With r²SCAN, we obtain for Al5P3AsSb (R3m) (remark: without LO-TO splitting) a highest phonon wavenumber at q = 0 (without LO–TO splitting) of 459 cm⁻¹.
With PBEsol, we obtain for LiNiBr4 (I-4) (remark: not the ground state) a Debye temperature from elastic wave velocities of 104.4 K.
Calculations on Sc2MnAuC (P4/mmm) with PBEsol (remark: not the ground state) yield a ΔHf of -0.56 eV/atom.
Calculations on ordered Sr₁.₇₅Ca₀.₂₅P (R3m, No. 160) with rVV10 yield a K0 of 18 GPa.
Calculations on RbCsI₂S₆ (Pm, No. 6) with r²SCAN yield a me* of 0.51 m0.
With PBEsol, we obtain for Hf2As3S (P4mm) a K0 of 128 GPa.
Calculations on Sn₂Sc₂Te₅ (P-3m1, No. 164) with LDA (remark: without LO-TO splitting) yield a highest phonon wavenumber at q = 0 (without LO–TO splitting) of 235 cm⁻¹.
Calculations on NiSnF₆ (R-3, No. 148) with HSE06 yield a min. optical phonon freq. at Γ (imag. as negative) of 97.32 cm⁻¹.
With PET-MAD-S 1.6 (machine-learned potential), we obtain for CsRbCu₂BrCl₃ (Cm, No. 8) (remark: without LO-TO splitting) a highest phonon wavenumber at q = 0 (without LO–TO splitting) of 234 cm⁻¹.
Calculations on Y₂O₃ (R-3c, No. 167) with HSE06 yield a highest zone-center phonon frequency of the computed cell of 589.9 cm⁻¹.
Calculations on Sn₂Zn₃Te₅ (I-4m2, No. 119) with B3PW91 yield a calculated smallest direct gap of 1.514 eV.
Calculations on Ba₂CuZnO₄ (P4/mmm, No. 123) with PBEsol yield a ΔHf of -1.84 eV/atom.
Calculations on CoTaO3 (R-3) with PBEsol yield a ΔHf of -1.89 eV/atom.
With r²SCAN, we obtain for ilmenite-type MgGeO₃ (R-3, No. 148) (uniaxial strain ε = -2% along [0001]) a min. optical phonon freq. at Γ (imag. as negative) of 208.7 cm⁻¹, an average ε∞ of 3.388, a zero-frequency electronic refractive index (directional average) of 1.841 and a ne − no of -0.092. Experimentally, unstrained MgGeO3 (phase not stated) has a refractive index of 1.759 (at 589 nm, greatest principal value).
Calculations on Sc₂Ru₃Ir (R-3m, No. 166) with AM05 (remark: doubtful: it includes the strain energy of another functional's geometry) yield a ΔHf of -0.41 eV/atom.
Calculations on CdHg₂Zn₃Te₆ (P3m1, No. 156) with Stillinger-Weber (force field) (remark: without LO-TO splitting) yield a highest phonon wavenumber at q = 0 (without LO–TO splitting) of 270 cm⁻¹.